Computed values

compound	space group	case	method	remark	result
SnPt2Se6	P-3m1	+2% biaxial strain in the (0001) plane	DFT (LDA)	-	density of states within about 0.2 eV of the Fermi level 0.163 states/eV per atom
Al$_2$Ga	I4/mmm	uniaxial strain ∥ [100]: +1.6%	DFT-PBE	doubtful: the k-mesh, or the interpolation on it, may be too coarse	density of states within about 0.2 eV of the Fermi level 0.358 states/eV per atom; mean Fermi velocity 13.13 10⁵ m/s
TaMoS3Te	P3m1	-	r²SCAN+rVV10	-	density of states within about 0.2 eV of the Fermi level 0.632 states/eV per atom
HfCrSr$_2$O$_6$	Fm-3m	-	r²SCAN+rVV10	-	density of states within about 0.2 eV of the Fermi level 0.397 states/eV per atom; spin polarisation near the Fermi level 100 %; largest spin moment on one atom 2.062 μB